Calculated properties

Crystal, Symmetry, System, Functional, Remark, E_surf [J m-2]
(110)-oriented BaNb2O6 surface, "C2/m, #12", slab thickness = 10.8 Å, DFT (LDA), doubtful: it includes the strain energy of another functional's geometry, 0.73
(10-10)-oriented TaW6 surface, "R-3, #148", slab thickness = 10.3 Å, PET-MAD-S 1.6 (machine-learned potential), -, 3.59
(100)-oriented FePt surface, "C2/m, #12", slab thickness = 13.0 Å, CHGNet 0.3.0 (machine-learned potential), -, 0.70
(110)-oriented Ca3Zn2Ga surface, "P4/mmm, #123", slab thickness = 7.6 Å, DFT (LDA), doubtful: it includes the strain energy of another functional's geometry, 0.99
AuCuF6, P21/c, "(010) surface, 5.5 Å film", DFT (r2SCAN), -, 0.43
(001)-oriented Pd3AgZn surface, "C2/m, #12", slab thickness = 7.0 Å, hybrid DFT (HSE06), doubtful: it includes the strain energy of another functional's geometry, 1.24
(11-20)-oriented HfTaSi2C4 surface, "P3m1, #156", slab thickness = 4.9 Å, rMS-RPBEl, doubtful: it includes the strain energy of another functional's geometry, 1.81
(11-20)-oriented Ba4CaTe5 surface, "R-3m, #166", slab thickness = 7.2 Å, r2SCAN+SOC, doubtful: it includes the strain energy of another functional's geometry, 0.60
(11-20)-oriented V2CoNi2Si4 surface, "P3m1, #156", slab thickness = 5.6 Å, DFT (r2SCAN), doubtful, 1.74
(110)-oriented Ni3Sn2Sb surface, "Cmcm, #63", slab thickness = 17.7 Å, HSEsol, doubtful: it includes the strain energy of another functional's geometry, 1.46
Ag4Al3, R-3m, "(11-20) surface, 4.3 Å film", EAM (force field), -, 1.12
(100)-oriented InAlN2 surface, "Pna21, #33", slab thickness = 8.6 Å, hybrid DFT (HSE06), -, 1.77
(110)-oriented Y8Zn2In surface, "C2/m, #12", slab thickness = 14.4 Å, optPBE-vdW, doubtful: it includes the strain energy of another functional's geometry, 1.11
(110)-oriented Mg2YAg surface, "F-43m, #216", slab thickness = 5.0 Å, DFT-PBEsol, -, 0.98
(100)-oriented SrPd2ZnAl surface, "I-4m2, #119", slab thickness = 4.2 Å, DFT (r2SCAN), -, 1.00
(010)-oriented CuNbO3 surface, "P-1, #2", slab thickness = 4.5 Å, HISS, doubtful: it includes the strain energy of another functional's geometry, 0.55